hybrid DFT (HSE06) gives a neutral S vacancy defect in Y8GeAs4S3 (R-3m, #166) (32-atom simulation cell, with respect to the elemental phases) (remark: doubtful: it includes the strain energy of another functional's geometry) a defect formation enthalpy ΔHf of 4.90 eV.
PET-OMAD-S (machine-learned potential) predicts that a neutral Mo vacancy defect (site 3 of 3) in WMo3S6Te2 (Pm, #6) (24-atom simulation cell, with respect to the elemental phases) (remark: doubtful: it includes the strain energy of another functional's geometry) has a defect formation enthalpy ΔHf of 5.35 eV.
DFT-PBEsol predicts that a neutral P-on-Rh antisite (4-fold site) in LaRh2P2 (I4/mmm, #139) (30-atom simulation cell, with respect to the elemental phases) has a defect formation enthalpy ΔHf of 1.40 eV.
MS1 predicts that a neutral Al vacancy defect in YSc3Al2N6 (P2/m, #10) (24-atom simulation cell, with respect to the elemental phases) (remark: doubtful: it includes the strain energy of another functional's geometry) has a defect formation enthalpy ΔHf of 6.05 eV.